DFT results

| compound | method | result |
|---|---|---|
| BaZnO2(01-12) [P3_121]/AgInS2(101) [I-42d] | r2SCAN+rVV10 with HSE06 band edges | valence band offset ΔEv (positive if lower in AgInS2) -1.19 eV; conduction band offset ΔEc (positive if lower in AgInS2) 1.33 eV |
| ZrSe3(001) [P2_1/m]/CaUO4(11-20) [R-3m] | r2SCAN+rVV10 with HSE06 band edges | valence band offset ΔEv (positive if lower in CaUO4) 0.52 eV; conduction band offset ΔEc (positive if lower in CaUO4) -2.12 eV |
| SrSi6N8(010) [Imm2]/SiO2(10-10) [P3_221] | r2SCAN+rVV10 with HSE06 band edges | valence band offset ΔEv (positive if lower in SiO2) 2.18 eV; conduction band offset ΔEc (positive if lower in SiO2) -1.24 eV |
| CuGaSe2(110) [I-42d]/GaAs(110) [F-43m] | r2SCAN+rVV10 | valence band offset ΔEv (positive if lower in GaAs) 0.09 eV |